Simulation summary

r²SCAN predicts that Ra2LuTaO6 (space group Fm-3m) has a volume per atom of 15 Å³/atom.